Calculated properties

DD-RSH-CAM run on HgAgPTe4 [No. 7] finished: computed energy band gap = 1.05 eV
PET-MAD-S 1.6 (machine-learned potential) run on InTl7S4 [No. 156] finished: incompressibility = 19 GPa
PET-OMAD-S (machine-learned potential) run on HfTi2C [No. 194] finished: Voigt–Reuss–Hill shear modulus = 58.55 GPa, Hill Young's modulus EH = 151.2 GPa, second-order elastic constant C11 = 250.2 GPa, second-order elastic constant C12 = 83.97 GPa, second-order elastic constant C13 = 64.11 GPa, second-order elastic constant C33 = 181.8 GPa
DFT-PBEsol run on Rh5IrV2 [No. 139] finished: E_form = -0.42 eV per atom